DFT results

bare Ni(111) surface, ordered monolayer of the carboxylic acid C12H24O2 (R-COOH → RCOO* + ½ H2, R = undecyl), areal density 5.5 nm⁻², 2-molecule supercell | rev-vdW-DF2 (remark: not checked against measurements; uncertain by about 0.2 μB) | ΔM_spin of the FM slab upon adsorption: 0.2 μB per molecule